Calculated properties

Bi2 O12 S3 (C2/c)
functional: HSE
theoretical minimum vertical gap between the valence and conduction bands: 6.05 eV
theoretical E_g^SOC: 4.87 eV

potassium silver titanium selenide (KAg3TiSe4) (P-43m)
functional: HSE
theoretical minimum vertical gap between the valence and conduction bands: 2.72 eV
theoretical E_g^SOC: 2.16 eV

Bi4 Se3 Te3 (Cm)
functional: HSE
theoretical minimum vertical gap between the valence and conduction bands: 0.66 eV
theoretical E_g^SOC: 0.20 eV

Ca1 O3 Te1 (P21)
functional: HSE
theoretical minimum vertical gap between the valence and conduction bands: 4.72 eV
crystallographic density D_x: 4.05 g/cc
formation energy with respect to competing phases: 12 meV per atom

Ag2 Cl6 Se1 (R-3)
functional: HSE
theoretical minimum vertical gap between the valence and conduction bands: 3.35 eV

O15 P4 Ta2 (P21)
functional: HSE
theoretical minimum vertical gap between the valence and conduction bands: 5.85 eV

Ga12 In8 La11 O48 V1 (C2)
functional: r2SCANh
theoretical minimum vertical gap between the valence and conduction bands: 3.09 eV
crystallographic density D_x: 6.37 g/cc
formation energy with respect to competing phases: 21 meV per atom

rubidium silver hafnium telluride (RbAgHfTe3) (P21/m)
functional: r2SCAN+rVV10
theoretical minimum vertical gap between the valence and conduction bands: 0.44 eV

cesium copper selenide (CsCuSe) (Pmma)
functional: HSEsol
theoretical minimum vertical gap between the valence and conduction bands: 2.43 eV
theoretical E_g^SOC: 2.39 eV
crystallographic density D_x: 4.70 g/cc
formation energy with respect to competing phases: 31 meV per atom

pyrochlore Yb2Ti2O7
functional: r²SCAN
theoretical minimum vertical gap between the valence and conduction bands: 0.67 eV

barium manganese oxide (Ba3Mn2O8) (R-3m)
functional: r2SCAN+U
theoretical minimum vertical gap between the valence and conduction bands: 2.17 eV

Ba1 Ca1 In6 O12 Sr1 (P-6)
functional: HSE
theoretical minimum vertical gap between the valence and conduction bands: 3.59 eV
theoretical E_g^SOC: 3.55 eV

strontium bismuth oxide (Sr4BiO7) (P21)
functional: HSE
theoretical minimum vertical gap between the valence and conduction bands: 2.40 eV

Ge2TeS (R3m)
functional: HSE
theoretical minimum vertical gap between the valence and conduction bands: 0.97 eV
theoretical E_g^SOC: 0.70 eV

lithium yttrium iodide (LiYI4) (P2/c)
functional: HSE
theoretical minimum vertical gap between the valence and conduction bands: 3.95 eV

rubidium lithium zinc oxide (RbLiZn2O3) (P42/mnm)
functional: HSE
theoretical minimum vertical gap between the valence and conduction bands: 3.65 eV
theoretical E_g^SOC: 3.65 eV

B1 Cu2 Ga1 Se4 (I-4)
functional: HSE
theoretical minimum vertical gap between the valence and conduction bands: 2.16 eV
theoretical E_g^SOC: 2.09 eV

rubidium platinum selenide (RbPt2Se3) (R-3m)
functional: HSE
theoretical minimum vertical gap between the valence and conduction bands: 1.68 eV
theoretical E_g^SOC: 1.53 eV

thio-LISICON Li4GeS4
functional: HSE
theoretical minimum vertical gap between the valence and conduction bands: 3.67 eV
theoretical E_g^SOC: 3.60 eV
experimental value: band gap = 4.13 eV (orthorhombic)

olivine-type Ca2SiSe4
functional: HSE
theoretical minimum vertical gap between the valence and conduction bands: 3.46 eV
theoretical E_g^SOC: 3.43 eV

Hg3 S2 Se1 (Cc)
functional: HSE
theoretical minimum vertical gap between the valence and conduction bands: 0.17 eV

strontium bismuth oxide (SrBi2O6) (P-31m)
functional: HSE
theoretical minimum vertical gap between the valence and conduction bands: 2.95 eV
theoretical E_g^SOC: 2.84 eV
experimental value: optical gap = 2.0 eV (diffuse reflectance)

YP5 (P21/m)
functional: HSE
theoretical minimum vertical gap between the valence and conduction bands: 1.37 eV
theoretical E_g^SOC: 0.70 eV

CuCd2GaS4 (I-42m)
functional: HSE
theoretical minimum vertical gap between the valence and conduction bands: 1.91 eV
theoretical E_g^SOC: 1.90 eV
crystallographic density D_x: 4.57 g/cc
formation energy with respect to competing phases: 23 meV per atom